First-principles data

gaseous IrMe⁺, quartet, cation of: methyliridium / ωB97X-D3(BJ) / Ir-C distance 1.993 Å
transition state of the gas-phase protolysis Ir(MeCp)(cod) + HCOOH → Ir(HCOO)(cod) + MeCpH, singlet path; MeCpH: 1-methylcyclopentadiene, cod: 1,5-cyclooctadiene / ωB97X-D3(BJ) / Ir-C distance (breaking bond) 2.29 Å / Ir-C Mayer bond order (breaking bond) 0.80 / H-O distance (breaking bond) 1.23 Å / H-O Mayer bond order (breaking bond) 0.45 / Ir-O distance (forming bond) 2.13 Å / Ir-O Mayer bond order (forming bond) 0.33